DFT results

At the PET-MAD-S 1.6 (machine-learned potential) level, Mg5Cd2O7 (I4/mmm) ((001) in-plane biaxial strain of +3%) shows a volume of 11.1 Å^3/atom.
At the LAK level, BaSrHf2O6 (P4/mmm) shows a volume of 14.4 Å^3/atom.